Simulation summary

Formula; Space group; System; Method; Result
ordered Sc₀.₂₅Ga₀.₅Al₀.₂₅N; No. 156; -; DFT (PBEsol); "directionally averaged hole effective mass (harmonic mean) 0.591 m_0; isotropic shear modulus μ (Hill approximation) 74.09 GPa; E_Hill 195.0 GPa; second-order elastic constant C11 305.3 GPa; second-order elastic constant C12 119.5 GPa"
CuAgCdSiTe₄; No. 82; -; PET-OMat-S (machine-learned potential); "second-order elastic constant C44 23.51 GPa; VRH Poisson's ratio 0.327; longitudinal sound velocity vl (polycrystalline) 3.396 km/s; transverse elastic wave velocity in the polycrystal 1.720 km/s; Debye temperature from elastic wave velocities 183.8 K"
HfTiSi; I4/mmm; -; DFT (r2SCAN); "basal-plane ρe-ph at 300 K 33.05 μΩ-cm; phonon-induced electrical resistivity in the c direction at 300 K 36.29 μΩ-cm; electron-phonon coupling strength λ 0.512; mean free path of electrons at 300 K 3.647 nm"
ordered ZrS₁.₅Te₀.₅; No. 156; (0001) plane strained biaxially by -0.5%; r2SCAN+rVV10; "density of states within about 0.2 eV of the Fermi energy 0.214 states/eV per atom; energy difference ΔE with respect to the unstrained lattice 0.601 meV/atom; avg. in-plane stress (+ = tension) -0.661 GPa"